Simulation summary

At the DFT (r2SCAN) level, Ga substituting for Si in atomic plane 1 of the interface between amorphous Ti₀.₅₀(Si,Ge)0.50 and Si₀.₅Ge₀.₅ (site 1, coordinated by 2 Ge and 2 Si, sample 11) shows a volume change on adding the dopant of 2.15 Å3, a residual energy after dopant removal of -0.00015 eV and a size of the volume change retained after the dopant is taken out of 0.42 Å3.
At the DFT (r2SCAN) level, B substituting for Si in atomic plane 3 of the interface between amorphous Ti₀.₅₀(Si,Ge)0.50 and Si₀.₅Ge₀.₅ (site 1, coordinated by 2 Ge and 2 Si, sample 6) shows a volume change on adding the dopant of -12.8 Å3, a residual energy after dopant removal of -6e-05 eV and a size of the volume change retained after the dopant is taken out of 0.049 Å3.